First-principles data

Formula  Case  Functional  Remark  Result
dried a-SiO2 with strained, exposed Si atoms and 1.4 free OH groups per nm²  Si atom (bonded to 3 O and C) of intact adsorbed (3-aminopropyl)triethoxysilane, adsorption density 0.69 nm⁻²  r²SCAN ΔSCF on r²SCAN+rVV10 geometries  its lab check passed, but had no case like this; one small patch, and a learned potential made the glass; the surface is metastable, as it has a lower form  BE(Si 2p3/2) relative to E_vac of the surface prior to adsorption (single-line experimental calibration) 107.78 eV; ΔBE(Si 2p3/2) vs. the substrate peak -1.03 eV; initial-state component of the Si 2p3/2 binding energy shift with respect to the substrate line -0.86 eV; relaxation contribution to the Si 2p3/2 chemical shift with respect to the substrate peak -0.17 eV
hydroxylated monoclinic ZrO2(-111) surface (4.5 bridging OH/nm²)  Si atom (in C4H13N2Si; bonded to H and 2 N, and to O of the surface) of the adsorbed product of the step O-H* + SiH(NMe2)3 → O-SiH(NMe2)2* + HNMe2, adsorption density 0.75 nm⁻²  r²SCAN ΔSCF on r²SCAN+rVV10 geometries  its lab check passed, but had no case like this; the product may have lower forms  BE(Si 2p3/2) relative to E_vac of the surface prior to adsorption (single-line experimental calibration) 106.02 eV
bare Si0.5Ge0.5(100), with buckled dimers (p(2×2))  surface Si atom (bonded to Si and 2 Ge, and to N of the adsorbate; 0.4 Å below the adsorbate-free surface's top heavy atom) beside intact adsorbed SiMe2(NMe2)2, coverage 0.82 per nm²  r²SCAN ΔSCF on r²SCAN+rVV10 geometries  its lab check passed, but had no case like this; one random arrangement of the alloy; at best metastable, as a reacted form is lower  BE(Si 2p3/2) relative to E_vac of the surface prior to adsorption (single-line experimental calibration) 104.88 eV; ΔBE(Si 2p3/2) vs. the substrate peak 0.68 eV; initial-state component of the Si 2p3/2 binding energy shift with respect to the substrate line 0.58 eV; relaxation contribution to the Si 2p3/2 chemical shift with respect to the substrate peak 0.10 eV
Br/Si(100)-(2×1) (1 ML, one Br per dimer atom)  surface Si atom (bonded to 3 Si, and to C of the adsorbate; 2.0 Å below the adsorbate-free surface's top heavy atom) beside reacted AlMe3 (split into C2H6AlBr (with Br from the slab, with no bond to the surface) and CH3 (on Si)), adsorption density 0.85 nm⁻²  r²SCAN ΔSCF on r²SCAN+rVV10 geometries  its lab check passed, but had no case like this; other products may be lower  BE(Si 2p3/2) relative to E_vac of the surface prior to adsorption (single-line experimental calibration) 104.88 eV; ΔBE(Si 2p3/2) vs. the substrate peak 0.20 eV; initial-state component of the Si 2p3/2 binding energy shift with respect to the substrate line 0.00 eV; relaxation contribution to the Si 2p3/2 chemical shift with respect to the substrate peak 0.20 eV